Simulation summary

When H trapped at a vacancy of Si in TiSi2 in Fddd (H next to 1 Si and 2 Ti) is calculated with r2SCAN+rVV10 on rescaled r2SCAN geometries (remark: not checked against measurements), the interstitial H–vacancy binding energy without zero-point correction (positive = attractive) is 0.78 eV and the zero-point-corrected vacancy binding energy E_bind of interstitial H (ZPE from r2SCAN, positive when binding is favorable) is 0.81 eV.